We ran HSE06 on Nb2TaV2Al (C2/m) (remark: doubtful: it includes the strain energy of another functional's geometry) and found that its mixing energy relative to Nb2V3Al and Nb2Ta3Al in the R-3m structure is -2.034 meV per atom.